Calculated properties

Formula & Case & Functional & Remark & IR intensity per cell with the field normal to the surface [km/mol] \\
\hline
Q³ α-cristobalite SiO$_{2}$(101) surface (4.9 SiOH nm⁻²) & band of the antisymmetric Hf-Cl stretch of Cl bonded to Hf (one mode per cell) at the reacting site after the step Zn-O-H* + HfCl4 → Zn-O-HfCl3* + HCl (earlier: ZnMe2 binds at O-H and loses Me as CH4, then H2O replaces the grafted group's Me with OH, releasing CH4), cell area 1.6 nm² & r²SCAN+rVV10 & not checked against measurements; the product may have lower forms; less sure, as it couples to atoms that were held & 69 \\